r2SCAN molecular dynamics run on bare α-Al2O3(1-102), recoil ejection of Al from the surface, kick along the outward normal to the Al atom, which has 5 Al-O bonds to the surface and lies 0.41 Å below the highest atom, 1.22 nm² cell at 0 K, one trajectory after a recoil of 19.8 eV finished: restoring force on Al at 4.59 fs = 5.25 eV/Å, restoring force on Al at 9.53 fs = 7.22 eV/Å, restoring force on Al at 14.11 fs = 5.95 eV/Å, restoring force on Al at 20.33 fs = 6.00 eV/Å, restoring force on Al at 27.47 fs = 2.19 eV/Å, restoring force on Al at 33.87 fs = 2.06 eV/Å